Simulation summary

## amorphous Hf84Si10La6 oxide
r2SCAN+rVV10 results
remark: a learned potential made the glass
material density: 8.579 g/cc
modulus of elasticity in tension: 133.273 GPa
mean cation coordination number: 6.204
mean bond length ⟨d⟩: 2.104 Å
formation energy relative to the pure elements: -3.653 eV/atom

## amorphous (ZrO$_2$)$_{0.684}$(La$_2$O$_3$)$_{0.316}$
r2SCAN+rVV10 results
remark: a learned potential made the glass
material density: 5.780 g/cc
modulus of elasticity in tension: 100.235 GPa
mean cation coordination number: 6.486
mean bond length ⟨d⟩: 2.297 Å
formation energy relative to the pure elements: -3.720 eV/atom

## amorphous Mn35Co31B20P14
r2SCAN results
remark: a learned potential made the glass
material density: 6.686 g/cc
formation energy relative to the pure elements: -0.193 eV/atom

## amorphous Ge$_7$Te$_{87}$Se$_6$ (at.%)
r2SCAN+rVV10 results
remark: a learned potential made the glass
material density: 5.645 g/cc
modulus of elasticity in tension: 20.409 GPa
average atomic coordination: 2.393
mean bond length ⟨d⟩: 2.790 Å
formation energy relative to the pure elements: 0.095 eV/atom

## amorphous ZrO$_2$-HfO$_2$ (molar ratio 59:41)
r2SCAN+rVV10 results
remark: a learned potential made the glass
material density: 7.12 g/cc

## amorphous (SnO$_2$)$_{0.733}$(SiO$_2$)$_{0.22}$(Ga$_2$O$_3$)$_{0.047}$
r2SCAN+rVV10 results
remark: a learned potential made the glass
material density: 5.41 g/cc

## amorphous (La$_2$O$_3$)$_{0.25}$(SrO)$_{0.437}$(ZrO$_2$)$_{0.212}$(HfO$_2$)$_{0.1}$
r2SCAN+rVV10 results
remark: a learned potential made the glass
material density: 5.69 g/cc

## amorphous Hf$_{0.84}$Lu$_{0.16}$O$_{0.77}$N$_{0.77}$
r2SCAN+rVV10 results
remark: a learned potential made the glass
material density: 10.2 g/cc